Formula, Space group, Case, Theory, Remark, ²⁹Si isotropic hyperfine coupling constant [MHz], Silicon-29 dipolar hyperfine coupling constant (A∥ − A_iso)/2 [MHz]
silicon (Si), -, "Va_Si–C_Si, charge +1, spin 1/2, about C3v symmetry, nucleus: Si with 4 Si at 2.35 to 2.36 Å, 5.55 Å from the atom with the most spin, mean of 3 alike", DD-PBE0 on HSE06 geometries, sensitive to the k-mesh; the isotropic part lacks core polarization, -5.86, -1.86
alpha-Al2O3, R-3c, "Si on Al's site next to a vacancy of O, charge 0, spin 1/2, about C1 symmetry, nucleus: Si with 3 O at 1.78 to 1.93 Å, part of the defect and with the most spin", r2SCAN on HSE06 geometries, this charge is never the stable one; the isotropic part lacks core polarization, -1688, -15.2
low quartz (silicon dioxide), -, "Mg_Si–B_Si, charge -2, spin 1/2, about C1 symmetry, nucleus: Si with 4 O at 1.59 to 1.64 Å, 3.73 Å from the atom with the most spin", r2SCAN on HSE06 geometries, the isotropic part lacks core polarization, 0.56, -0.29
Si2N2O, Cmc21, "O on N's site, charge 0, spin 1/2, about C1 symmetry, nucleus: Si with 1 O at 1.62 Å and 2 N at 1.75 Å, with the most spin", DD-PBE0 on HSE06 geometries, this charge is never the stable one; the isotropic part lacks core polarization, -992, -60.9
4H-silicon carbide, -, "Va_Si–As_Si, 4H polytype, charge -1, spin 1, on the quasi-cubic site of Si and the quasi-cubic site of Si, about C1 symmetry, nucleus: Si with 4 C at 1.83 to 1.90 Å, 1.83 Å from the atom with the most spin, the lower in isotropic coupling's size of 2 such", PBEsol on HSE06 geometries, the isotropic part lacks core polarization, 11.9, 0.08
beta-silicon nitride, -, "P_Si–P_Si, charge +1, spin 1/2, about C1 symmetry, nucleus: Si with 4 N at 1.72 to 1.76 Å, 3.02 Å from the atom with the most spin", PBEsol on HSE06 geometries, this charge is never the stable one; the isotropic part lacks core polarization, -25.2, -1.38
zinc-blende SiGe, F-43m, "vacancy of Ge, an ordered alloy, charge -3, spin 1/2, about C2v symmetry, nucleus: Si with 3 Ge at 2.47 to 2.56 Å and 1 Si at 2.73 Å, with the most spin, mean of 2 alike", r2SCAN on HSE06 geometries, "a lower, rearranged state exists; the state is in doubt; the isotropic part lacks core polarization", -508, -12.0
HfSiO4, I41/amd, "N on O's site next to a vacancy of O, charge +2, spin 1/2, about Cs symmetry, nucleus: Si with 3 O at 1.63 Å and 1 N at 1.77 Å, 1.77 Å from the atom with the most spin", DD-PBE0 on HSE06 geometries, the isotropic part lacks core polarization, 31.8, 0.96
beta-gallium(III) oxide, C2/m, "O_i–Si_Ga, charge 0, spin 1/2, on the Ga site with 4 O at a mean 1.84 Å, about C1 symmetry, nucleus: Si with 5 O at 1.69 to 1.76 Å, part of the defect, 1.7 Å from the atom with the most spin", PBEsol on HSE06 geometries, this charge is never the stable one; the isotropic part lacks core polarization, 27.8, -1.29